Calculated properties

Q: What does ωB97X-D3(BJ) give for gaseous Sr(C5Me5)⁺ (singlet, cation of: (pentamethylcyclopentadienyl)strontium)?
A: The Hirshfeld charge on the Sr atom is 1.07 e and the Hirshfeld charge on the pentamethylcyclopentadienyl ligand is -0.07 e.

Task: estimate the ωB97X-D3(BJ) result for gaseous SrBr2⁺ (doublet, cation of: strontium dibromide).
Answer: Hirshfeld charge on the Sr atom 1.16 e, Hirshfeld charge on each Br atom -0.08 e, Hirshfeld spin population on the Sr atom 0.01 and Hirshfeld spin population on each Br atom 0.49